cubic Y2O3 (Ia-3), Pd migration by the interstitial mechanism, path: the lowest for long-range travel, charge +2 by HSE06 (remark: a change of spin could lower the barrier; the supercell may bias an open shell's anisotropy; not checked against measurements) -> lowest eigenvalue of the saddle-point elastic dipole tensor relative to the orientation-averaged ground state (positive for lattice expansion) -4.6 eV, intermediate principal value of the saddle-point elastic dipole tensor relative to the orientation-averaged ground state (positive = expansive) 6.7 eV, max. principal value of the migration dipole tensor, transition state minus orientational average of the ground state (> 0 for expansion) 9.2 eV